DFT results

* amorphous SiO2 surface at a coverage of 4.1 OH per nm², Zr atom (bonded to 4 N, and to 2 O of the surface) of intact adsorbed Zr(NMe2)4, coverage 0.69 per nm²: PBEsol ΔSCF on r2SCAN+rVV10 geometries (remark: not checked against measurements; one small patch, and a learned potential made the glass; the surface is metastable, as it has a lower form; at best metastable, as a reacted form is lower; less sure for a transition metal in a compound) core-level Zr 3d5/2 binding-energy shift (relative to Zr bonded to 4 N in gaseous Zr(NMe2)4) 0.48 eV
* Ru(0001) (clean surface), C atom (in C4H9S; bonded to 2 H, C and S) of reacted BuSH (split into C4H9S (on Ru) and H (on Ru)), coverage 0.99 per nm²: r2SCAN ΔSCF on r2SCAN+rVV10 geometries (remark: its lab check passed, but had no case like this; other products may be lower) C 1s binding energy (referenced to the Fermi level, calibrated to one measured line) 284.87 eV
* non-crystalline Si2N2O with functional groups at areal densities of 1.7 nm⁻² (NH2), 3.4 nm⁻² (OH) and 3.4 nm⁻² (NH), etch step (*NH)(*O)SiF2 + H2O(g) → (*O)SiF2(OH) + *NH2 (H2O breaking the Si-N back bond; once the site has reacted with 1 HF), at the Si that starts bonded to F at 1.58, F at 1.60, O at 1.62 and N at 1.68 Å, whose 1.68 Å bond breaks, 1.18 nm² cell: HSE06-D3(BJ)//r2SCAN+rVV10 (remark: one patch of a glass that a learned potential made; one site of one small amorphous model; the surface is metastable, as it has a lower form) calculated band gap of the thin slab before the reaction step, including surface states 5.14 eV, HOMO level of the slab before the etch step (E_vac = 0) -6.16 eV, E_LUMO (slab, before reaction, vs. vacuum) -1.03 eV
* the reaction NH3* → NH2* + H* on Mo(110) precovered with 2.9 (CH3)3CN per nm², 1.75 nm² cell: r2SCAN+rVV10//rev-vdW-DF2 (remark: the same calculation in rev-vdW-DF2 missed its lab check on clean surfaces' barriers; the clean surface's cell may differ in width) transition-state energy relative to that on the clean surface, both referenced to the gas phase 0.25 eV
* free pair of neutral cobalt and thallium atoms, lowest electronic state found, relative to the separate atoms: scalar-relativistic ωB97M-V (remark: not checked against measurements) energy relative to the separated atoms at R = 0.8 Å 469.1 eV, energy relative to the separated atoms at R = 0.9 Å 289.1 eV
* amorphous In-Zn oxide (In:Zn = 1:3), O atom (bonded to 1 In and 3 Zn; 3.56 Å from the defect) at an O vacancy holding one H (charge +1; as H on metal; the missing O was bonded to 1 In and 3 Zn; nearest metals In at 1.9 Å, Zn at 2.0 Å, Zn at 2.0 Å, Zn at 2.3 Å and Zn at 3.4 Å): r2SCAN meta-GGA (remark: not checked against measurements; a learned potential made the glass; includes a lasting rearrangement of the glass; without the cell's charged background, about 0.2 eV higher per unit of positive charge; with the core hole its sign may differ) ΔE_B(O 1s, initial state) with respect to the pristine-film O average -0.02 eV, initial-state ΔBE(O 1s) vs. the same atom without the defect 0.18 eV
* AlMe3 adsorbed on β-Si3N4(10-10) with 4.5 NH2 and 4.5 NH per nm², coverage 0.76 per nm², intact: RPA@PBEsol//r2SCAN+rVV10 (remark: not checked against measurements; counts from the monomer, though the vapour can be largely dimers) energy of adsorption, negative when adsorption is favorable -1.39 eV
* amorphous In-Ga-Zn oxide (In:Ga:Zn = 5:1:6), Zn atom (bonded to 4 O; to 5 O without the defect; 2.03 Å from the defect) at an O vacancy (charge +2; the missing O was bonded to 1 In, 1 Ga and 2 Zn; nearest metals Zn at 2.0 Å, Ga at 2.1 Å, In at 2.3 Å, Zn at 2.8 Å and Zn at 3.0 Å): LAK on r2SCAN geometries (remark: such values missed their lab check; a learned potential made the glass) ⁶⁷Zn quadrupolar coupling constant C_Q 18.3 MHz
* Cl at the Ru(0001)/β-Si3N4(0001) coincidence interface, one solute atom per 1.58 nm², matched at 25:3 surface cells, rotated by 30°, Si3N4 strained by 2.6% and 2.6%: r2SCAN meta-GGA (remark: not checked against measurements; an idealized interface, with no sites tried inside the Si3N4) free-surface segregation energy of a solute from a substitutional site in bulk Ru to the Ru fracture surface (negative if bound) -6.34 eV
* low-density a-InGaZnO4 model with ρ = 4.75 g·cm⁻³, In atom (neighbours O at 2.07, 2.16, 2.20, 2.27, 2.27 and 2.31 Å; nearest metal Ga at 2.99 Å), defect-free, quenched sample 5: r2SCAN meta-GGA (remark: not checked against measurements; a learned potential made the glass) ΔE_B(In 1s, initial state) with respect to the pristine-film In average -0.11 eV
* a-Ga-Zn-O (cation ratio Ga:Zn = 5:1), Ga atom (bonded to 5 O; 3.90 Å from the defect) at an O vacancy (charge 0; the missing O was bonded to 2 Ga and 2 Zn; nearest metals Ga at 1.5 Å, Ga at 1.7 Å, Zn at 2.5 Å, Zn at 2.6 Å and Ga at 3.3 Å): LAK on r2SCAN geometries (remark: such values missed their lab check; a learned potential made the glass; the sign means little, as η is near 1) ⁷¹Ga NMR quadrupolar coupling parameter C_Q -10.3 MHz
* Al(110) surface carrying 6.7 adsorbed oxygen atoms per nm², with no termination before adsorption, 0.90 nm² cell: r2SCAN+rVV10 (remark: a rebuilt layer, which a real surface needn't reach; from a provisional projection) ⟨ICOHP⟩ of O–Al bonds, added O bound to 3 Al -5.28 eV, average O–Al ICOBI of added O atoms coordinated to 3 Al 0.52
* CH3C(CH)O(ads) → CH3CCH(ads) + O(ads) on Si-terminated CoSi2(111): RPBE//rev-vdW-DF2 (remark: not checked against measurements) energy of reaction with all species adsorbed separately 0.32 eV
* bare Cu(111) slab, reaction [C2H5O]* + Hf(MeCp)2Me(OMe) → Me* + [C2H5O]Hf(MeCp)2(OMe) (Hf(MeCp)2Me(OMe) = methoxo(methyl)bis(methylcyclopentadienyl)hafnium) at a full inhibitor layer of ethanol (bound by EtOH → C2H5O* + ½ H2; 4.7 per nm²), 1.48 nm² cell: optB88-vdW//r2SCAN+rVV10 (remark: not checked against measurements) reaction energy with the products still adsorbed, referenced to the separated reactants -1.38 eV
* free-standing monolayer GaSe: HSE06 hybrid DFT (remark: such values missed their lab check) valence band edge position relative to vacuum -6.31 eV
* 4H-SiC (P63mc) with N on 2.08% of the C sites (1.0×10²¹ cm⁻³), periodic array of neutral dopants, site beside 4 Si (quasi-cubic), at the undoped r2SCAN lattice, site symmetry 3m: r2SCAN meta-GGA (remark: not checked against measurements; another form is close in energy, and other methods may prefer it) mean NN distance d_NN of N 1.914 Å, shortest nearest-neighbour bond length at the nitrogen atom 1.913 Å, largest distance from N to a nearest neighbor 1.914 Å, N offset from the regular lattice position 0.00 Å, avg. NN bond length of the replaced host atom (undoped) 1.887 Å, mean linear strain ε_lin if the fixed-cell constraint were released -0.069 %